Computed values

harmonic transition-state theory on RPBE//rev-vdW-DF2 gives CH₃CH₂I(ads) → C₂H₅(ads) + I(ads) on acetylacetonate-covered Ru(0001) (2.5 ligands/nm²) (1.59 nm² cell, acac: acetylacetonate) a log10 of the backward rate constant in s⁻¹ (300 °C, per site at unit coverages) of -9.8.
harmonic transition-state theory on r2SCAN+rVV10//rev-vdW-DF2 gives the reaction Rh(Cp)* + O* → Rh(cyclo[CCHCHCHCH])* + OH* on Rh(111) (remark: the same calculation in rev-vdW-DF2 missed its lab check on barriers; an adsorbate's ring lies on the surface, and has nearly left its metal; the slab's lower magnetic state isn't used) a log10 of the backward rate constant in s⁻¹ (300 °C, per site at unit coverages) of 0.4.
harmonic transition-state theory on optB88-vdW//rev-vdW-DF2 gives the decomposition of SiCl₂* to SiCl* + Cl* over silicon-terminated Mo₃Si(110) with preadsorbed carbon (8.9 atoms/nm²) (periodic surface cell of 1.35 square nanometres) (remark: the same calculation in rev-vdW-DF2 missed its lab check on clean surfaces' barriers; the surface itself rearranges; the layer rearranges into a higher form than its reference, and a lower one may exist; the saddle has no imaginary mode on a rigid slab; may include a further rebuilding of the surface) a log10 of the backward rate constant in s⁻¹ (300 °C, per site at unit coverages) of 8.4.
harmonic transition-state theory on rev-vdW-DF2 gives the reaction Si2H6* → SiH3SiH2* + H* on Mo(110) precovered with 2.3 acac per nm² (1.75 nm² cell, acac: acetylacetonate) (remark: this method missed its lab check on clean surfaces' barriers; an adsorbed state may be short-lived; the layer has a lower arrangement that the search missed; further bonds break past the saddle) a log10 of the backward rate constant in s⁻¹ (300 °C, per site at unit coverages) of 2.1.
harmonic transition-state theory on RPBE//rev-vdW-DF2 predicts that loss of one H from SiH₃OC(CH₃)(CHC(CH₃)(O))* to form SiH₂OC(CH₃)(CHC(CH₃)(O))* and H* on iridium (100) (remark: it probably has a faster way to split; the saddle is mainly another motion than the bond's breaking) has a log10 of the backward rate constant in s⁻¹ (300 °C, per site at unit coverages) of -4.8 and a log10 of the reaction probability per collision from the gas (300 °C) of -8.0.
harmonic transition-state theory on rev-vdW-DF2 gives the reaction SiI2CH2CHCH2* → CH2CHCH2* + SiI2* on Co/Si-terminated CoSi2(110) (remark: this method missed its lab check on barriers; an adsorbate has partly split; no saddle, and the path may rise further) a log10 of the backward rate constant in s⁻¹ (300 °C, per site at unit coverages) of 7.2.
harmonic transition-state theory on r2SCAN+rVV10//rev-vdW-DF2 predicts that the reaction Ti(N(CH3)2)3(Cp)* → Ti(N(CH3)2)3* + (Cp)* on Si/Ti-terminated C54-TiSi2(131) (axes a < b < c) (remark: the same calculation in rev-vdW-DF2 missed its lab check on barriers) has a log10 of the backward rate constant in s⁻¹ (300 °C, per site at unit coverages) of -13.7 and a log10 of the reaction probability per collision from the gas (300 °C) of 0.0.
harmonic transition-state theory on RPBE//rev-vdW-DF2 predicts that the reaction CNH2* → NH2* + C* on Si-terminated HfSi(210) (axes b < c < a) (remark: the surface itself rearranges) has a log10 of the backward rate constant in s⁻¹ (300 °C, per site at unit coverages) of 4.0.